rev-vdW-DF2//r2SCAN+rVV10 predicts that the reaction C2H5* → C2H5(g) (desorption of a radical) at a surface In atom on (0001) surface of InN, hydrogen-terminated away from the reaction site (H coverage of 3/4 monolayer, adjacent In-H group, surface supercell of 1.30 nm²) (remark: not checked against measurements) has a desorption energy of 2.06 eV.